DFT results

Calculations on Mo3C2 (space group P4/mbm, No. 127) with DFT-r2SCAN yield an electronic density of states near the Fermi level (within about 0.2 eV) of 0.621 states/eV per atom.

Calculations on Cs2SiS3 (space group C2/m) (+2% uniaxial strain along [100]) with DFT-HSE06 yield a calculated Eg of 4.0 eV.

Calculations on Ba2YInAg2S2Se4 (space group C2/m, No. 12) (uniaxial strain ∥ [100]: +1.5%, transverse dimensions constant) with r²SCAN0 yield a calculated direct band gap of 2.299 eV.

Calculations on CH4 (space group I-43m, No. 217) (at 1 GPa) with rVV10 (remark: doubtful) yield a reciprocal of the direction-averaged inverse hole effective mass of 1.591 m₀.

Calculations on Fe2Sn (space group P-3m1) with DFT-r2SCAN yield an electronic density of states near the Fermi level (within about 0.2 eV) of 0.754 states/eV per atom, a spin polarization near the Fermi level of -62.04 % and a maximum spin magnetic moment on a single atom of 2.931 μB.

Calculations on HoTlSe2 (space group R-3m, No. 166) with DFT-PBEsol yield a formation energy per atom of -1.3 eV atom⁻¹.

Calculations on Ti3Sn (space group Cmcm, No. 63) with OFR2 yield an electronic density of states near the Fermi level (within about 0.2 eV) of 0.959 states/eV per atom.

Calculations on Li2SnGeO4 (space group Cm, No. 8) with DFT-r2SCAN yield an average volume per atom of 12 Å³ per atom.

Calculations on Ti3Al7 (space group C2/m, No. 12) with DFT-PBEsol yield an a-axis lattice constant of 14.46 Å, a unit-cell parameter b of 3.885 Å, a c lattice constant of 5.616 Å, a crystallographic density Dx of 3.550 g/cm^3, a mean NN distance of 2.721 Å and an angle β between the conventional lattice vectors a and c of 99.65 degrees.

With SCAN+rVV10, we obtain for CH3GeNO (space group Pnma, No. 62) (remark: doubtful: it includes the strain energy of another functional's geometry) a formation energy per atom of -0.2 eV atom⁻¹.

With MEAM (force field), we obtain for CrNi3 (space group Pmmm, No. 47) (+1.5% (001) biaxial strain, out-of-plane dimension fixed) an energy relative to the unstrained structure of 6.537 meV atom⁻¹ and a ⟨σ∥⟩ (tension positive) of 6.006 GPa.

With DFT-HSE06, we obtain for ScTaO4 (space group P1) an average volume per atom of 12 Å³ per atom.

Calculations on FeGe2C6P6 (space group P-31m, No. 162) with r²SCAN+rVV10 yield a vt (polycrystal) of 2.340 km/s and a Debye characteristic temperature from elastic data of 291.6 K.

Calculations on Ti6O (space group P-31m, No. 162) (+2% strain applied along the [0001] axis) with GFN1-xTB (tight binding) yield an energy relative to the unstrained structure of 4.064 meV atom⁻¹ and a σ (uniaxial, tension positive) of 3.393 GPa.

With DD-r²SCANH, we obtain for Rb3MnO4 (space group I-42m, No. 121) (at 0.5 GPa) a calculated Eg of 5.7 eV.

With r²SCAN+SOC, we obtain for Pd3Cu2 (space group R-3m, No. 166) a calculated Eg of 0.0 eV.